Simulation summary

ωB97M-V//ωB97X-D3(BJ) predicts that gaseous BMe2(NHMe) (name: dimethyl(methylamino)borane) has a vertical ionization energy of 9.55 eV.
rev-vdW-DF2 predicts that the reaction AlH2(N(CH3)3)* → AlH(N(CH3)3)* + H* on Ru(0001) (remark: this method missed its lab check) has an activation barrier from the adsorbed reactant of 0.10 eV.
r2SCAN+rVV10 gives an inhibitor layer of trimethoxy(propyl)silane (bound by Si(nPr)(OMe)3 + H* → SiC5H13O2* + CH4O) on SiOCH, modeled as methylated amorphous SiO₂ with 2.8 Si-CH₃ and 1.4 OH per nm² (1.45 nm² periodic slab model) (remark: this method missed its lab check on layers' densities and losses; another form might fill its gaps; one patch of a glass that a learned potential made; the slab may have a lower form; this layer may not form) a saturation coverage (until sites run out or further molecules gain over 0.6 eV less than the first) of 0.7 molecules per nm².
HSE06 on r2SCAN+rVV10 geometries gives anatase TiO2 with 1 Al for Ti and 1 P for Ti in 16 formula units (lowest arrangement found, stress-free, space group P1) (remark: not checked against measurements) a calculated band gap of 3.64 eV.
B3LYP-D4/C-PCM with no outer waters gives aqueous [Ni(OH)3(H2O)3] (octahedral, doublet) a shortest bond length from Ni to hydroxide of 1.854 Å, a longest bond length from Ni to hydroxide of 1.866 Å, a shortest bond length from Ni to water of 2.013 Å and a longest bond length from Ni to water of 2.194 Å.
harmonic transition-state theory on r2SCAN+rVV10//rev-vdW-DF2 gives the surface reaction cyclo[C(CH₂CH₃)(SiCl₂)CHCHCHCH](ads) → cyclo[C(CH₂CH₃)(SiCl)CHCHCHCH](ads) + Cl(ads) on NiSi(111) with mixed Ni/Si termination (remark: the same calculation in rev-vdW-DF2 missed its lab check on barriers; the surface itself rearranges; the saddle has no imaginary mode on a rigid slab; the barrier may be too low, as DFT didn't follow the whole path) a log10 of the backward rate constant in s⁻¹ (300 °C, per site at unit coverages) of 5.1.
ωB97X-D3(BJ) predicts that the exit-channel complex of the gas-phase Zn(CH₃)₂ + AlH₃ → ZnH(CH₃) + AlH₂(CH₃) ligand exchange (singlet spin state) has an entropy at 298 K and 1 bar relative to the separated reactants of -122.8 J/(mol K), a Zn-Al distance (additional bond between the two reactants) of 2.53 Å, a Zn-Al Mayer bond order (additional bond between the two reactants) of 0.32, a Zn-H distance (additional bond between the two reactants) of 1.75 Å, a Zn-H Mayer bond order (additional bond between the two reactants) of 0.48 and a total Hirshfeld charge on the first reactant's atoms of 0.06 e.
PW6B95-D3(BJ)//ωB97X-D3(BJ) predicts that the entrance complex for the TiCl₃ + HCl abstraction channel of the gas-phase H + TiCl₄ reaction (multiplicity: doublet) (remark: not checked against measurements) has an enthalpy at 298 K relative to the separated reactants of -1.2 kJ/mol.
r2SCAN gives an O atom (bonded to 1 In, 1 Ga and 1 Zn; 2.82 Å from the defect) at an O vacancy (charge +2; the missing O was bonded to 2 Ga and 1 Zn; nearest metals Zn at 1.8 Å, Ga at 2.2 Å, Ga at 2.3 Å, Zn at 2.9 Å and Zn at 3.4 Å) in amorphous InGaZnO4 (remark: such values missed their lab check; a learned potential made the glass) a quadrupole coupling C_Q of ¹⁷O of 4.25 MHz and a field-gradient asymmetry η of 0.24.
LAK on r2SCAN geometries predicts that a Zn atom (bonded to 4 O; 3.02 Å from the defect) at interstitial H (charge -1; as H on metal; nearest metals Zn at 1.6 Å, Zn at 1.9 Å, Zn at 2.4 Å, Zn at 2.4 Å and Zn at 2.9 Å) in amorphous In-Zn-O with In:Zn = 1:5 (remark: such values missed their lab check; a learned potential made the glass; usually not the lowest form at this charge) has a quadrupole coupling C_Q of ⁶⁷Zn of 17.6 MHz.
rev-vdW-DF2//r2SCAN+rVV10 predicts that the reaction Ru(dmpd)2 → C14H21Ru* + H* (by C-H scission; Ru(dmpd)2 = bis(2,4-dimethylpentadienyl)ruthenium) on Cu2O(100) with 5.6 bridging OH per nm² (a model of copper's native oxide) (1.43 nm² cell) (remark: not checked against measurements) has a reaction energy (from the separated reactants to the adsorbed products) of 0.50 eV.
r2SCAN with semicore states gives an In atom (bonded to 5 O at 2.05 to 2.25 Å) in amorphous In-Ga-Zn oxide (In:Ga:Zn = 1:3:2) (defect-free, quenched sample 5) (remark: such values missed their lab check, which had only other elements; a learned potential made the glass; the sign means little, as η is near 1) a quadrupole coupling C_Q of ¹¹⁵In of 272 MHz.
LAK on r2SCAN geometries predicts that a Zn atom (neighbours O at 1.92, 1.92 and 2.05 Å; H at 1.63 Å; nearest metal Zn at 2.60 Å; 1.63 Å from the defect) at an O vacancy holding one H (charge -1; as H on metal; the missing O was bonded to 4 Zn; nearest metals Zn at 1.6 Å, Zn at 1.8 Å, Zn at 1.9 Å, Zn at 2.1 Å and Zn at 2.9 Å) in amorphous Ga-Zn oxide (Ga:Zn = 1:2) (remark: such values missed their lab check; a learned potential made the glass; it may ionize in a larger cell; metals trap two of the electrons, and in HSE06 such forms are almost never as stable as charge +1) has a quadrupole coupling C_Q of ⁶⁷Zn of 32.4 MHz and a field-gradient asymmetry η of 0.38.
RPBE//rev-vdW-DF2 predicts that dissociation of adsorbed SiH₃Cl into SiH₃* and Cl* on Si-terminated t-WSi₂(112) (tetragonal) (remark: not checked against measurements) has a reaction energy (each species adsorbed separately) of -1.30 eV.
ωB97X-D3(BJ) gives gaseous SnMeCl⁺ (doublet, cation of: chloro(methyl)tin) a zero-point energy of 0.983 eV, a lowest harmonic wavenumber of 83 cm-1 and a highest harmonic wavenumber of 3239 cm-1.
harmonic transition-state theory on rev-vdW-DF2 predicts that the reaction Al(CH3)Cl* → AlCl* + CH3* on Mo(111) (remark: this method missed its lab check on barriers) has a log10 of the forward rate constant in s⁻¹ (200 °C) of 9.1, a log10 of the forward rate constant in s⁻¹ (300 °C) of 9.9, a log10 of the forward rate constant in s⁻¹ (400 °C) of 10.5 and a log10 of the backward rate constant in s⁻¹ (300 °C, per site at unit coverages) of 9.3.
harmonic transition-state theory on rev-vdW-DF2 gives *MoI₄ + *SiI₃ → *MoI₃ + *SiI₄ on Si-terminated Mo₅Si₃(110) (remark: this method missed its lab check on barriers; close to its periodic image, so may depend on the cell's size; the saddle is only one stage's, and another may be higher; DFT didn't follow the whole path) a log10 of the forward rate constant in s⁻¹ (200 °C, per site at unit coverages) of -7.2, a log10 of the forward rate constant in s⁻¹ (300 °C, per site at unit coverages) of -3.7, a log10 of the forward rate constant in s⁻¹ (400 °C, per site at unit coverages) of -1.2 and a log10 of the backward rate constant in s⁻¹ (300 °C, per site at unit coverages) of -21.5.
LAK on r2SCAN geometries gives an In atom (bonded to 5 O at 2.09 to 2.28 Å) in amorphous In₂O₃ (quenched structure 1, no defects) (remark: such values missed their lab check, which had only other elements; a learned potential made the glass) a quadrupole coupling C_Q of ¹¹⁵In of 264 MHz.
PBE0-D3(BJ)/SMD//B3LYP-D4 gives the aqueous cleavage of the Si-Si bond of Si(OSiH3)(SiH3)2-SiH3 (a cluster model of silicon under its native oxide) by water (3 further explicit waters, in pure water, associative path) (remark: this method missed its lab check; in ωB97M-V/SMD it lies below a neighboring minimum, so is no barrier from that side) a Gibbs energy of the third transition state relative to the separated reactants (3 H transfers, 25 °C) of 93.6 kJ/mol.
HSE06 on r2SCAN geometries predicts that a Ga atom (neighbours O at 1.85, 1.87 and 1.89 Å; nearest metal Zn at 2.89 Å; 1.78 Å from the defect) with the most spin in its sphere at an O vacancy holding one H (charge 0; as H on metal; the missing O was bonded to 3 In and 1 Ga; nearest metals Zn at 1.7 Å, Ga at 1.8 Å, In at 2.5 Å, Zn at 2.9 Å and Zn at 3.5 Å) in amorphous phase of In-Ga-Zn-O with 3:1:2 cation stoichiometry (remark: not checked against measurements; a learned potential made the glass; this method's Ga and In couplings were 30 to 70% too small in two measured radicals; the isotropic part lacks core polarization; this form is never the stable one in HSE06) has an isotropic ⁶⁹Ga hyperfine coupling of 1611 MHz, a principal ⁶⁹Ga hyperfine value (smallest in size) of 1545 MHz, a principal ⁶⁹Ga hyperfine value (middle in size) of 1546 MHz and a principal ⁶⁹Ga hyperfine value (largest in size) of 1742 MHz.
ωB97M-V//ωB97X-D3(BJ) gives the gas-phase dissociation Mg(OH)(OMe) → Mg(OMe) + OH (remark: not checked against measurements) a bond dissociation energy at 0 K of 4.68 eV.
LAK on r2SCAN geometries gives an O atom (bonded to 1 In, 1 Ga and 1 Zn; 2.97 Å from the defect) at an O vacancy (charge 0; the missing O was bonded to 2 In, 1 Ga and 1 Zn; nearest metals Ga at 1.6 Å, In at 1.7 Å, Zn at 2.1 Å, In at 2.5 Å and In at 3.5 Å) in amorphous phase of In-Ga-Zn-O with 2:3:1 cation stoichiometry (remark: such values missed their lab check; a learned potential made the glass) a quadrupole coupling C_Q of ¹⁷O of 4.56 MHz.
HSE06 ΔSCF on r2SCAN+rVV10 geometries predicts that a surface Hf atom (bonded to 6 O, and to O of the adsorbate; 1.0 Å below the adsorbate-free surface's top heavy atom) beside reacted acetylacetone (enol) (split into C5H7O2 (on Hf) and H (on O)) on hydroxylated m-HfO₂(001) at a bridging OH coverage of 7.6 nm⁻² (surface concentration Γ = 0.95 nm⁻²) (remark: its lab check passed, but had no case like this; other products may be lower; less sure for a transition metal in a compound) has a core-level Hf 4f7/2 binding-energy shift (relative to the substrate's own line) of 0.37 eV.
r2SCAN predicts that the Zr_Cu-N_i pair in Cu (space group Fm-3m) (separated by 1.99 Å, 4 host atoms adjacent to both, 5 Cu around N, 108-site supercell) has a change in the relaxation volume on pairing of 0.9 Å³, a largest displacement of a host atom of 0.18 Å, a Bader charge of Zr of 1.64 e, a shortest Zr-Cu distance of 2.60 Å, a displacement of Zr off the lattice site of 0.13 Å and a Bader charge of N of -1.34 e.
PBE0-D3(BJ) gives gaseous BF(OH)2 a dipole moment of 1.85 D, a HOMO energy of -9.79 eV, a calculated HOMO-LUMO gap of 9.36 eV, a zero-point energy of 97.6 kJ/mol, a standard entropy at 298 K of 276 J/(mol K) and a harmonic wavenumber of the strongest infrared band of 1448 cm-1.
HSE06 predicts that a Si dangling bond (backed by two C and one N) near the interface of nitrided SiO2 on 4H-SiC(11-20) (0.6 Å into the 4H-SiC from interface 1, total charge 0, reaction: Si-H + H′2 → Si-H′ + HH′) (remark: one path at one site in one model; an end point may not be fully relaxed; this method missed its lab check) has a reverse barrier of 1.80 eV.
ωB97M-V//r2SCAN+rVV10 gives the reaction O-H* + HfCl4 → O-HfCl3* + HCl at a full inhibitor layer of butanethiol (bound by BuSH + OH* → C4H9S* + H2O; 3.1 per nm²), less one molecule per cell, on amorphous Ta2O5 with 4.7 OH per nm² (1.27 nm² cell) (remark: not checked against measurements; an unconfirmed saddle; one patch of a glass that a learned potential made; the slab has a lower form) a transition-state energy (relative to the separated reactants) of -1.06 eV, an activation barrier (from the adsorbed state) of 0.88 eV and a shift of the transition-state energy by the inhibitor (inhibited less uninhibited surface, each at its best site) of 0.32 eV.
r2SCAN+rVV10 gives Hf₀.₅Zr₀.₅O₂ (polar orthorhombic Pca2₁) doped with Sc on 6.25% of the cation sublattice and charge-balanced by vacancies on 1.56% of O sites ((111) thin film under +3% epitaxial strain, equal biaxial, one Hf₁₅Zr₁₅Sc₂O₆₃ SQS supercell, single-domain, Cartesian 1 along the longest lattice vector of the polar cell, 3 along +P with fluorite as the zero of polarization) (remark: not checked against measurements) a piezoelectric constant d33,f of a clamped film (along its normal) of 2.74 pm/V.
ωB97X-D3(BJ) predicts that the transition state of the gas-phase abstraction Ni(dmap)2 + H → Ni(CH3N(CH3)CH2CH(CH2)O)(dmap) + H2 (doublet path; dmap: 1-dimethylamino-2-propoxide) (remark: spin-contaminated) has a magnitude of the imaginary frequency of 1288 cm-1, a total Hirshfeld charge on the first reactant's atoms of 0.05 e and a net spin population on the first reactant's atoms of 0.62.
RPBE gives Al (space group Fm-3m) (compressive loading in the [110] direction, uniaxial stress state) (remark: past the peak, where the crystal may have given way; past the first instability in r2SCAN) a true compressive stress (at 24.5% compressive strain) of 87.8 GPa.
r2SCAN-D4//PBE0-D3(BJ) predicts that the gas-phase reaction SiH3(NEtMe) → SiH2 + HNEtMe (remark: not checked against measurements) has a reaction enthalpy at 298 K of 286.5 kJ/mol.
r2SCAN+rVV10 gives the reaction SiCl2(g) + Cl* → SiCl3* (insertion in a surface bond) at a surface Si atom on Cl/Si(001)-(2×1) with ε∥ = −3.0% (2.22 nm² simulation cell) (remark: not checked against measurements) an activation barrier (from the adsorbed state) of 0.40 eV, a transition-state energy (relative to the separated reactants) of 0.11 eV, a reverse barrier of 1.54 eV and an overall barrier (largest rise from any state to a later one) of 0.40 eV.